{"formula": "monoclinic C14H11NO4", "sg": "C2/c", "xc": "r²SCAN+rVV10 shifted to the HSE06 gap", "onset of direct absorption at 1 per μm [eV]": 2.96, "theoretical onset above band gap [eV]": 0.07, "onset of direct absorption at 10 per μm [eV]": 3.09, "direct absorption at 589 nm [per μm]": 0.00, "efficiency of an ideal solar cell 0.5 μm thick by direct absorption [%]": 5.1}